First-principles data

Compound & Space group & Theory & Average distance from Ce to its 2 nearest neighbors [Å] \\
\hline
Ni2Co2Ce3LaN2 & No. 69 & DFT (PBEsol) & 2.419 \\